Compound	System	Functional	Remark	Transition level above valence band of amorphous InGaZnO4 (+2/0) [eV]
O vacancy with added N near the amorphous Al$_2$O$_3$/amorphous InGaZnO$_4$ interface	depth in a-Al$_2$O$_3$ = 1.2 Å, relative to interface 1	r2SCAN	one site in one model; the glass itself may hold the carrier; includes a wider rearrangement of the stack; the same calculation in HSE06 missed its lab check	0.90